First-principles data

[rev-vdW-DF2//r2SCAN+rVV10] amorphous Ta2O5 with 4.7 OH per nm², (cyclopentadienyl)tris(dimethylamido)hafnium adsorbed, 1.27 nm² cell (remark: not checked against measurements; one patch of a glass that a learned potential made; the slab has a lower form): adsorption energy of the intact molecule, negative when bound = -1.69 eV
[rev-vdW-DF2//r2SCAN+rVV10] SiOCH, modeled as methylated amorphous SiO2 with 2.8 Si-CH3 and 1.4 OH per nm², hexanethiol adsorbed, 1.45 nm² cell (remark: not checked against measurements; one patch of a glass that a learned potential made; the slab may have a lower form): adsorption energy of the intact molecule, negative when bound = -0.82 eV